## LiScBi2O7 (C2)
SevenNet-0 (machine-learned potential) results
energy of formation: -1.53 eV/atom

## Sc4AlInN6 (C2/m)
LDA results
remark: doubtful: it includes the strain energy of another functional's geometry
energy of formation: -1.79 eV/atom

## beta-Si3N4 (P63/m), +2.4% biaxial strain in the (0001) plane
PBEsol results
lattice constant a: 7.810 Å
lattice constant c: 2.885 Å
density: 3.057 g/cm³
mean distance to the nearest neighbour: 1.754 Å
shortest distance from N to its first shell of neighbours: 1.752 Å
longest distance from N to its first shell of neighbours: 1.771 Å
experiment: unstrained Si3N4 (P63/m): density 3.2 g/cm³ (ceramic, hot-pressed, >95% Si3N4); unstrained Si3N4 (β, P63/m): a = 7.603, c = 2.909 Å

## Ti2PtPdSi4 (Pm), under 5 GPa
r2SCAN results
density of states within about 0.2 eV of the Fermi level: 0.361 states/eV per atom